Computed values

r2SCAN+rVV10 predicts that the reaction Ge-Se + H2 → Ge-H + H-Se of one molecule with one Ge-Se bond in glassy GeSe (at one 2.38 Å bond picked as typical, with the attacked Ge bonded to 2 Se and 2 Ge, and the leaving Se to 2 Ge at an angle of 105° to the bond, at the transition state) (remark: a learned potential made the glass; other bonds change too) has an atoms-in-molecules (AIM) charge on the Ge undergoing attack of 0.47 e, a Bader charge on the leaving Se atom of -0.20 e, a Bader charge q of the attacking H from the incoming molecule of -0.38 e and a Bader charge of the transferred hydrogen of -0.01 e.